Relaxed structures from a DFT study of interstitial Be at the 90° Shockley partial in Si (Fd-3m)

They can include metastable forms and reference structures, such as a clean host or a free molecule. Learned potentials proposed many of the starting structures, and made any amorphous part.

The defect in the dipole's cell (BeSi576, charge +1, net moment 1 μB), relaxed in r2SCAN:
577
Lattice="18.8433 -18.9121 -0.0004 21.0148 18.9121 -0.0003 0 0 15.3992" pbc="T T T"
Si 16.457 -12.986 0.047
Si 23.083 -12.992 0.044
Si 18.672 -12.2 0.039
Si 25.255 -12.159 0.036
Si 11.93 -9.848 0.032
Si 14.168 -9.048 -0.001
Si 9.706 -5.788 0.046
Si 30.717 5.796 0.048
Si 26.255 9.06 0.002
Si 28.495 9.856 0.033
Si 15.166 12.174 0.029
Si 21.755 12.212 0.037
Si 17.34 13.002 0.041
Si 23.97 13 0.047
Si 21.008 -16.151 0.1
Si 16.556 -15.346 0.089
Si 7.476 -6.657 0.051
Si 9.696 -3.372 0.067
Si 31.768 -2.878 0.128
Si 5.067 -2.748 0.106
Si 35.359 2.762 0.103
Si 8.648 2.897 0.127
Si 30.721 3.38 0.069
Si 4.341 3.568 0.1
Si 32.947 6.664 0.05
Si 17.246 15.353 0.102
Si 23.87 15.359 0.089
Si 19.42 16.165 0.098
Si 37.944 -0.391 0.182
Si 2.482 0.404 0.187
Si 35.687 0.407 0.247
Si 4.74 -0.392 0.257
Si 31.318 -0.603 0.537
Si 9.093 0.619 0.531
Si 29.053 -0.612 1.45
Si 11.361 0.628 1.422
Si 15.742 -0.396 1.691
Si 24.664 0.408 1.715
Si 26.367 -5.924 1.846
Si 26.429 -3.586 1.812
Si 13.148 -3.473 1.823
Si 19.9 -3.54 1.829
Si 28.642 -2.896 1.796
Si 15.448 -2.741 1.818
Si 22.137 -2.734 1.822
Si 22.406 -0.384 1.765
Si 18.003 0.395 1.756
Si 18.284 2.743 1.815
Si 24.968 2.753 1.826
Si 11.776 2.91 1.782
Si 27.268 3.488 1.835
Si 13.99 3.596 1.801
Si 20.519 3.552 1.829
Si 14.053 5.934 1.841
Si 15.295 -9.836 1.929
Si 21.946 -9.843 1.917
Si 28.519 -9.799 1.865
Si 17.527 -9.053 1.917
Si 24.142 -9.037 1.907
Si 30.736 -6.788 1.861
Si 17.559 -6.69 1.875
Si 24.162 -6.693 1.868
Si 13.085 -5.854 1.878
Si 19.792 -5.899 1.868
Si 20.63 5.912 1.866
Si 27.336 5.867 1.885
Si 16.258 6.703 1.861
Si 22.862 6.703 1.878
Si 9.686 6.797 1.859
Si 16.282 9.048 1.9
Si 22.898 9.065 1.917
Si 11.902 9.808 1.865
Si 25.13 9.85 1.931
Si 18.478 9.853 1.914
Si 17.698 -16.139 2.02
Si 19.895 -15.347 2.016
Si 13.092 -13.013 1.98
Si 19.788 -12.991 1.97
Si 15.32 -12.206 1.966
Si 21.985 -12.197 1.962
Si 10.814 -9.025 1.958
Si 10.827 -6.62 1.96
Si 32.914 -5.98 1.961
Si 6.319 -5.886 1.981
Si 32.86 -3.649 2.035
Si 6.245 -3.514 2.019
Si 34.987 -2.755 2.031
Si 8.466 -2.649 2.028
Si 31.96 2.66 2.026
Si 5.44 2.769 2.035
Si 34.18 3.528 2.015
Si 7.568 3.661 2.039
Si 7.507 5.992 1.967
Si 29.595 6.628 1.961
Si 29.61 9.034 1.96
Si 18.444 12.207 1.957
Si 25.107 12.22 1.967
Si 20.641 13.004 1.967
Si 20.539 15.359 2.013
Si 22.735 16.154 2.022
Si 1.415 -0.399 2.105
Si 39.023 0.413 2.097
Si 34.625 -0.409 2.195
Si 5.81 0.422 2.205
Si 8.088 -0.311 2.389
Si 32.346 0.324 2.387
Si 12.372 -0.305 3.417
Si 28.05 0.316 3.451
Si 25.755 -0.394 3.609
Si 14.666 0.405 3.59
Si 29.649 -3.746 3.744
Si 16.551 -3.538 3.749
Si 18.813 -2.75 3.749
Si 25.428 -2.737 3.731
Si 12.024 -2.646 3.739
Si 19.08 -0.399 3.688
Si 21.335 0.411 3.695
Si 14.996 2.748 3.717
Si 28.396 2.659 3.749
Si 17.218 3.538 3.741
Si 10.773 3.757 3.733
Si 18.64 -9.839 3.847
Si 25.225 -9.824 3.837
Si 14.169 -9.046 3.849
Si 20.854 -9.046 3.837
Si 27.421 -9.049 3.792
Si 14.198 -6.666 3.808
Si 20.884 -6.688 3.797
Si 27.422 -6.729 3.775
Si 29.64 -6.05 3.773
Si 16.452 -5.901 3.795
Si 23.099 -5.884 3.788
Si 23.205 -3.528 3.751
Si 21.606 2.762 3.75
Si 23.867 3.551 3.756
Si 17.324 5.894 3.78
Si 23.969 5.913 3.798
Si 10.779 6.062 3.772
Si 12.997 6.739 3.771
Si 19.538 6.7 3.795
Si 26.223 6.68 3.813
Si 13.001 9.06 3.791
Si 19.572 9.059 3.834
Si 15.199 9.83 3.831
Si 21.787 9.852 3.846
Si 21.012 -16.15 3.948
Si 16.561 -15.343 3.937
Si 16.459 -12.984 3.895
Si 23.084 -12.99 3.893
Si 18.675 -12.198 3.888
Si 25.257 -12.157 3.886
Si 11.93 -9.846 3.882
Si 7.475 -6.654 3.901
Si 9.706 -5.787 3.896
Si 9.695 -3.371 3.917
Si 35.365 2.764 3.947
Si 30.728 3.378 3.915
Si 4.344 3.57 3.95
Si 30.72 5.796 3.898
Si 32.949 6.667 3.898
Si 26.255 9.06 3.852
Si 28.494 9.859 3.882
Si 15.175 12.163 3.872
Si 21.756 12.211 3.886
Si 17.345 13.001 3.887
Si 23.971 12.999 3.897
Si 17.253 15.353 3.936
Si 23.872 15.358 3.94
Si 19.427 16.164 3.945
Si 31.774 -2.882 3.971
Si 5.069 -2.748 3.957
Si 37.96 -0.391 4.029
Si 2.494 0.406 4.033
Si 8.647 2.897 3.977
Si 4.747 -0.392 4.105
Si 35.707 0.41 4.083
Si 31.341 -0.603 4.384
Si 9.089 0.619 4.381
Si 29.078 -0.605 5.311
Si 11.358 0.627 5.272
Si 15.741 -0.396 5.54
Si 28.657 -2.888 5.646
Si 22.417 -0.383 5.612
Si 18.002 0.396 5.604
Si 24.683 0.407 5.559
Si 11.775 2.909 5.632
Si 28.518 -9.798 5.714
Si 30.734 -6.786 5.708
Si 17.559 -6.689 5.725
Si 24.164 -6.69 5.718
Si 13.085 -5.853 5.728
Si 19.793 -5.898 5.717
Si 26.371 -5.92 5.695
Si 26.44 -3.582 5.666
Si 13.148 -3.473 5.672
Si 19.9 -3.539 5.678
Si 15.448 -2.741 5.668
Si 22.136 -2.732 5.67
Si 18.284 2.745 5.664
Si 24.971 2.753 5.675
Si 27.271 3.486 5.679
Si 13.99 3.594 5.65
Si 20.519 3.552 5.678
Si 14.053 5.932 5.69
Si 20.63 5.911 5.716
Si 27.337 5.866 5.733
Si 16.26 6.696 5.711
Si 22.862 6.702 5.727
Si 9.686 6.798 5.709
Si 16.286 9.038 5.746
Si 11.902 9.809 5.714
Si 13.094 -13.011 5.827
Si 19.791 -12.989 5.819
Si 15.322 -12.206 5.815
Si 21.988 -12.195 5.812
Si 15.295 -9.835 5.778
Si 21.948 -9.841 5.767
Si 17.527 -9.052 5.766
Si 10.814 -9.024 5.808
Si 24.144 -9.034 5.757
Si 10.827 -6.619 5.81
Si 32.917 -5.994 5.799
Si 6.319 -5.886 5.832
Si 7.507 5.993 5.817
Si 29.594 6.633 5.806
Si 29.61 9.037 5.808
Si 22.898 9.065 5.767
Si 25.13 9.849 5.781
Si 18.479 9.852 5.765
Si 18.448 12.207 5.804
Si 25.107 12.22 5.817
Si 20.644 13.003 5.817
Si 17.705 -16.136 5.867
Si 19.901 -15.344 5.865
Si 32.883 -3.664 5.861
Si 6.245 -3.514 5.87
Si 35 -2.752 5.866
Si 8.466 -2.649 5.879
Si 39.047 0.419 5.935
Si 31.966 2.659 5.875
Si 5.439 2.769 5.886
Si 34.186 3.528 5.859
Si 7.568 3.661 5.89
Si 20.537 15.357 5.863
Si 22.735 16.153 5.873
Si 1.431 -0.397 5.95
Si 34.65 -0.407 6.032
Si 5.807 0.422 6.058
Si 8.086 -0.311 6.241
Si 32.382 0.323 6.227
Si 12.372 -0.305 7.267
Si 28.059 0.317 7.314
Si 14.666 0.405 7.439
Si 19.08 -0.399 7.534
Si 25.759 -0.393 7.465
Si 21.335 0.41 7.538
Si 27.424 -9.045 7.642
Si 20.885 -6.687 7.646
Si 27.424 -6.722 7.625
Si 29.646 -6.042 7.622
Si 16.452 -5.901 7.644
Si 23.099 -5.883 7.637
Si 29.637 -3.73 7.615
Si 16.551 -3.538 7.599
Si 23.202 -3.526 7.598
Si 18.812 -2.75 7.598
Si 25.425 -2.735 7.578
Si 12.024 -2.647 7.589
Si 14.997 2.748 7.567
Si 28.39 2.662 7.601
Si 21.606 2.761 7.599
Si 17.219 3.538 7.592
Si 23.868 3.55 7.604
Si 10.773 3.756 7.583
Si 17.325 5.894 7.633
Si 23.969 5.913 7.647
Si 10.778 6.061 7.621
Si 12.998 6.736 7.62
Si 19.538 6.699 7.645
Si 13 9.056 7.638
Si 16.463 -12.981 7.745
Si 23.085 -12.989 7.743
Si 18.678 -12.196 7.738
Si 25.258 -12.155 7.736
Si 11.931 -9.846 7.732
Si 18.641 -9.837 7.696
Si 25.227 -9.821 7.687
Si 14.17 -9.046 7.698
Si 20.855 -9.045 7.687
Si 14.198 -6.666 7.657
Si 9.706 -5.787 7.747
Si 30.717 3.392 7.747
Si 30.719 5.808 7.743
Si 26.223 6.679 7.662
Si 32.952 6.667 7.747
Si 19.572 9.058 7.685
Si 26.255 9.059 7.701
Si 15.203 9.814 7.678
Si 21.787 9.851 7.697
Si 28.494 9.858 7.733
Si 15.189 12.146 7.7
Si 21.756 12.211 7.737
Si 17.352 12.998 7.739
Si 23.971 13 7.748
Si 21.011 -16.149 7.8
Si 16.572 -15.339 7.785
Si 7.475 -6.655 7.752
Si 9.695 -3.371 7.767
Si 31.799 -2.917 7.804
Si 5.068 -2.747 7.808
Si 35.377 2.773 7.79
Si 8.647 2.897 7.827
Si 4.343 3.57 7.8
Si 17.248 15.352 7.773
Si 23.871 15.359 7.792
Si 19.427 16.165 7.798
Si 37.996 -0.386 7.867
Si 2.486 0.406 7.89
Si 35.76 0.425 7.892
Si 4.742 -0.392 7.96
Si 31.281 -0.58 8.184
Si 9.09 0.619 8.232
Si 11.36 0.628 9.122
Si 29.042 -0.588 9.213
Be 32.934 -1.622 9.351
Si 15.742 -0.396 9.389
Si 24.668 0.408 9.406
Si 26.369 -5.92 9.547
Si 26.423 -3.581 9.514
Si 13.148 -3.473 9.522
Si 19.899 -3.54 9.527
Si 28.637 -2.879 9.511
Si 15.448 -2.741 9.517
Si 22.135 -2.733 9.519
Si 22.408 -0.384 9.458
Si 18.004 0.395 9.453
Si 18.285 2.744 9.514
Si 24.968 2.753 9.524
Si 11.776 2.909 9.482
Si 27.267 3.488 9.533
Si 13.99 3.594 9.5
Si 20.52 3.551 9.527
Si 14.053 5.933 9.541
Si 15.294 -9.837 9.628
Si 21.947 -9.842 9.617
Si 28.515 -9.802 9.564
Si 17.526 -9.054 9.616
Si 24.143 -9.035 9.607
Si 30.712 -6.801 9.562
Si 17.558 -6.691 9.574
Si 24.162 -6.691 9.567
Si 32.923 -6.096 9.648
Si 13.085 -5.854 9.578
Si 19.791 -5.899 9.566
Si 20.63 5.91 9.566
Si 27.335 5.867 9.583
Si 16.259 6.699 9.563
Si 22.863 6.702 9.577
Si 9.685 6.794 9.559
Si 16.285 9.042 9.604
Si 22.899 9.065 9.617
Si 11.901 9.794 9.564
Si 25.13 9.849 9.63
Si 18.479 9.852 9.616
Si 17.7 -16.136 9.721
Si 19.898 -15.345 9.717
Si 13.094 -13.014 9.677
Si 19.789 -12.99 9.67
Si 15.322 -12.208 9.665
Si 21.986 -12.196 9.662
Si 10.814 -9.025 9.658
Si 10.827 -6.62 9.659
Si 6.319 -5.886 9.682
Si 6.245 -3.514 9.72
Si 34.997 -2.772 9.717
Si 8.466 -2.649 9.729
Si 31.959 2.7 9.701
Si 5.439 2.768 9.736
Si 34.197 3.522 9.707
Si 7.568 3.66 9.74
Si 7.506 5.991 9.667
Si 29.594 6.629 9.66
Si 29.61 9.035 9.659
Si 18.446 12.207 9.66
Si 25.107 12.219 9.668
Si 20.643 13.003 9.669
Si 20.536 15.358 9.715
Si 22.733 16.155 9.724
Si 32.85 -3.779 9.79
Si 1.417 -0.397 9.811
Si 34.7 -0.339 9.843
Si 39.026 0.418 9.804
Si 5.807 0.422 9.909
Si 8.087 -0.311 10.091
Si 32.281 0.364 10.135
Si 12.374 -0.305 11.117
Si 27.997 0.328 11.179
Si 25.718 -0.393 11.321
Si 14.668 0.405 11.289
Si 29.636 -3.747 11.444
Si 16.551 -3.539 11.448
Si 23.195 -3.53 11.45
Si 18.812 -2.75 11.448
Si 25.416 -2.738 11.434
Si 12.025 -2.647 11.439
Si 19.079 -0.399 11.385
Si 21.332 0.41 11.389
Si 14.997 2.748 11.417
Si 21.606 2.761 11.449
Si 17.219 3.538 11.442
Si 10.774 3.756 11.433
Si 18.637 -9.841 11.546
Si 25.224 -9.824 11.537
Si 14.169 -9.048 11.549
Si 20.852 -9.049 11.537
Si 27.421 -9.05 11.492
Si 14.197 -6.667 11.507
Si 20.881 -6.69 11.496
Si 27.419 -6.729 11.475
Si 29.64 -6.053 11.482
Si 16.452 -5.902 11.494
Si 23.095 -5.886 11.488
Si 28.382 2.663 11.455
Si 23.866 3.551 11.455
Si 17.325 5.894 11.484
Si 23.969 5.913 11.497
Si 10.778 6.061 11.472
Si 12.998 6.736 11.471
Si 19.538 6.699 11.495
Si 26.223 6.679 11.513
Si 13 9.056 11.494
Si 19.572 9.058 11.536
Si 15.2 9.82 11.536
Si 21.787 9.851 11.547
Si 16.559 -15.346 11.639
Si 16.456 -12.987 11.597
Si 23.084 -12.991 11.594
Si 18.672 -12.201 11.588
Si 25.256 -12.158 11.586
Si 11.93 -9.85 11.581
Si 7.476 -6.655 11.601
Si 9.706 -5.788 11.596
Si 9.696 -3.371 11.617
Si 30.719 3.368 11.619
Si 30.719 5.791 11.593
Si 32.949 6.661 11.598
Si 26.255 9.059 11.551
Si 28.494 9.857 11.583
Si 15.178 12.154 11.6
Si 21.756 12.211 11.589
Si 17.342 13.005 11.586
Si 23.97 12.999 11.598
Si 23.871 15.359 11.641
Si 19.415 16.165 11.643
Si 21.01 -16.15 11.651
Si 31.755 -2.862 11.68
Si 5.068 -2.748 11.658
Si 37.944 -0.391 11.728
Si 2.486 0.405 11.742
Si 35.36 2.763 11.654
Si 8.647 2.897 11.677
Si 4.343 3.569 11.651
Si 17.233 15.361 11.669
Si 4.742 -0.392 11.81
Si 35.68 0.403 11.822
Si 31.249 -0.582 12.094
Si 9.091 0.619 12.081
Si 29.006 -0.606 13.034
Si 11.361 0.628 12.972
Si 15.743 -0.396 13.239
Si 22.397 -0.384 13.314
Si 18.004 0.395 13.304
Si 24.652 0.41 13.266
Si 11.776 2.909 13.332
Si 28.518 -9.799 13.415
Si 30.732 -6.791 13.415
Si 17.558 -6.691 13.424
Si 24.158 -6.696 13.417
Si 13.085 -5.854 13.428
Si 19.79 -5.9 13.417
Si 26.363 -5.929 13.398
Si 26.424 -3.593 13.362
Si 13.149 -3.473 13.372
Si 19.897 -3.541 13.378
Si 28.637 -2.9 13.352
Si 15.449 -2.741 13.367
Si 22.131 -2.734 13.371
Si 18.285 2.744 13.364
Si 24.965 2.754 13.376
Si 27.265 3.49 13.387
Si 13.991 3.594 13.35
Si 20.52 3.551 13.378
Si 14.053 5.933 13.391
Si 20.63 5.91 13.416
Si 27.335 5.868 13.435
Si 16.259 6.699 13.414
Si 22.863 6.702 13.427
Si 9.685 6.797 13.409
Si 11.902 9.805 13.416
Si 13.091 -13.016 13.529
Si 19.786 -12.992 13.52
Si 15.318 -12.209 13.516
Si 21.984 -12.198 13.512
Si 15.293 -9.838 13.478
Si 21.945 -9.845 13.467
Si 17.525 -9.054 13.466
Si 10.814 -9.026 13.507
Si 24.14 -9.039 13.457
Si 10.828 -6.621 13.509
Si 32.905 -5.974 13.51
Si 6.319 -5.887 13.532
Si 7.507 5.992 13.517
Si 29.595 6.625 13.509
Si 16.284 9.042 13.458
Si 29.611 9.032 13.507
Si 22.899 9.065 13.467
Si 25.13 9.849 13.48
Si 18.477 9.855 13.463
Si 18.441 12.212 13.51
Si 25.107 12.219 13.517
Si 20.639 13.004 13.517
Si 17.696 -16.14 13.572
Si 19.894 -15.348 13.567
Si 32.853 -3.639 13.585
Si 6.246 -3.514 13.569
Si 34.98 -2.751 13.597
Si 8.467 -2.649 13.578
Si 31.954 2.656 13.579
Si 5.44 2.769 13.586
Si 34.177 3.523 13.566
Si 7.568 3.661 13.589
Si 20.53 15.359 13.564
Si 22.728 16.153 13.57
Si 1.409 -0.399 13.655
Si 39.014 0.412 13.651
Si 34.596 -0.411 13.757
Si 5.809 0.422 13.758
Si 8.088 -0.311 13.941
Si 32.317 0.318 13.941
Si 12.374 -0.305 14.967
Si 28.007 0.323 15.014
Si 14.668 0.405 15.139
Si 19.076 -0.399 15.238
Si 25.726 -0.394 15.166
Si 21.328 0.411 15.245
Si 27.42 -9.051 15.342
Si 20.882 -6.69 15.346
Si 27.42 -6.732 15.326
Si 29.638 -6.053 15.328
Si 16.452 -5.902 15.344
Si 23.096 -5.887 15.338
Si 29.645 -3.749 15.297
Si 16.551 -3.539 15.299
Si 23.198 -3.531 15.299
Si 18.812 -2.751 15.299
Si 25.419 -2.74 15.28
Si 12.025 -2.647 15.289
Si 14.997 2.748 15.267
Si 28.388 2.661 15.302
Si 21.605 2.762 15.3
Si 17.219 3.537 15.292
Si 23.866 3.551 15.307
Si 10.774 3.758 15.282
Si 17.325 5.894 15.334
Si 23.969 5.914 15.348
Si 10.779 6.063 15.321
Si 12.998 6.739 15.32
Si 19.538 6.701 15.344
Si 13.001 9.059 15.342
Si 18.638 -9.841 15.396
Si 25.223 -9.825 15.387
Si 20.852 -9.048 15.387
Si 14.197 -6.667 15.357
Si 26.223 6.68 15.364
Si 19.572 9.06 15.384
Si 15.195 9.838 15.381
Si 21.786 9.852 15.396
